DFT results

1. Cs3PbCu4(SO4)8 [P1]: r2SCAN+U bulk elastic modulus 30 GPa
2. MoTe [P6_3/m]: r2SCAN+rVV10 bulk elastic modulus 29 GPa